Calculations on full-Heusler MnRu2Si with revPBE+D3 (remark: in its own antiferromagnetic order) yield a net magnetization of 0.0 μB/atom.